HSE06-D3(BJ)//r2SCAN+rVV10 run on SiOCH model surface of methylated a-SiO2 (2.8 Si-CH3/nm², 1.4 OH/nm²), reaction Mo(CO)6 → Mo(CO)5* + CO, 1.45 nm² cell (remark: r2SCAN+rVV10 missed its lab check on barriers; one patch of a glass that a learned potential made; the slab may have a lower form) finished: activation barrier from the adsorbed state = 1.35 eV, transition-state energy referenced to the reactants at infinite separation = 0.64 eV
r2SCAN on r2SCAN+rVV10 geometries run on Zr2Al2O7 with an amorphous structure, reaction Al-O + NH3 → Al-NH2 + H-O of one molecule with one Al-O bond, at the bond with the lowest transition state found (remark: barely checked against measurements; a learned potential made the glass; probably about 0.2 eV too low, to judge by coupled cluster on molecules; the search is unsure in glasses with a metal; the attacked bond doesn't fully break) finished: activation energy relative to the molecule's lowest-energy state next to the bond = 1.30 eV
r2SCAN+rVV10 run on otherwise clean Si(001)-2×1, reaction SiH2* → SiH* + H* (decomposition of an adsorbed fragment; the group's H moves to a surface Si atom that is bonded to its site) bridging neighbouring atoms of two dimers in one row (Si and Si), 2.36 nm² cell (remark: this method missed its lab check on barriers; the reference surface relaxed to a lower form) finished: barrier height = 1.02 eV, ΔE‡_rev = 0.90 eV
RPBE//r2SCAN+rVV10 run on clean TiN(100), reaction MoCl5 → MoCl4* + Cl* (dissociative adsorption), 1.16 nm² cell (remark: r2SCAN+rVV10 missed its lab check on barriers; its electronic state is in doubt) finished: activation energy from the adsorbed state = 0.89 eV, apparent barrier referenced to separated reactants = -2.97 eV, ΔE‡_rev = 1.00 eV
HSE06-D3(BJ)//r2SCAN+rVV10 run on amorphous Al2O3 with 7.2 OH per nm², reaction [C4H4N]* + MoCl5 → Cl* + [C4H4N]MoCl4 at a full inhibitor layer of pyrrole (bound by pyrrole + OH* → C4H4N* + H2O; 2.7 per nm²), less one molecule per cell,, 1.11 nm² cell (remark: not checked against measurements; from a constrained structure, not a true saddle; its electronic state is in doubt; one patch of a glass that a learned potential made; the slab has a lower form) finished: activation barrier from the adsorbed state = 0.72 eV
rev-vdW-DF2//r2SCAN+rVV10 run on β-Si3N4(0001) with 6.0 OH and 6.0 NH per nm², carrying the product of O-H* + Ru(tmm)(CO)3 → O-Ru(CO)3(tmm·H)*, reaction Ru(CO)3(tmm·H)* + H2 → RuH(CO)3(tmm·H)* + H* (with that H on an atom that held the fragment), 1.50 nm² cell (remark: not checked against measurements; the slab has a lower form) finished: activation barrier from the adsorbed state = 0.93 eV, transition-state energy referenced to the reactants at infinite separation = 0.85 eV, ΔE, separated reactants → adsorbed products = 0.20 eV
HSE06-D3(BJ)//r2SCAN+rVV10 with a ωB97M-V cluster correction run on otherwise hydrogen-terminated Si(110) surface, reaction Ge2H6(g) → GeH3* + GeH3* (dissociative adsorption) at two bonded surface atoms (bare Ge and bare Ge), 1.25 nm² cell (remark: r2SCAN+rVV10 missed its lab check on barriers) finished: activation energy from the adsorbed state = 0.89 eV, apparent barrier referenced to separated reactants = 0.35 eV, max(E_j − E_i) over all states i and later states j of the reaction path = 0.89 eV
rev-vdW-DF2//r2SCAN+rVV10 run on otherwise clean InN(10-10) surface, reaction Mg(C5H5)2(g) + NH2* → NH(MgC5H5)* + C5H6(g) (exchange with a surface group; the two bonds swap partners) at a surface In atom, a neighbouring N bears H, 1.61 nm² cell (remark: not checked against measurements; a higher saddle may lie on the way; a lower path may exist; the saddle covers only a later part of the step; the surface rearranged as it relaxed) finished: barrier height with respect to the start of the path = 2.19 eV, apparent barrier referenced to separated reactants = -0.07 eV, reverse reaction barrier relative to the adsorbed product state = 1.21 eV